DFT results

MACE-MPA-0 (machine-learned potential) gives Bi2Sb6Te9S3 (space group Pm) (remark: doubtful: the cell and its end members may not have kept one structure) a ΔE_mix vs. P21/m BiSb3S6 and P21/m BiSb3Te6 of 11.06 meV atom⁻¹.